Formula & Space group & Case & Method & Remark & Result \\
\hline
ScAuGa & P-62m, no. 189 & Zn(Ga) defect, 16.7% Zn & LDA & doubtful & N(E) within ~0.4 eV of E_F 0.395 states/eV per atom \\
Fe3Ge & Pm-3m, no. 221 & Si(Ge) defect, 25% Si & r2SCAN & - & N(E) within ~0.4 eV of E_F 0.505 states/eV per atom; DOS spin polarization near E_F -7.68 %; net spin magnetic moment per cell 29.89 μB; largest local magnetic moment (spin contribution) 2.580 μB \\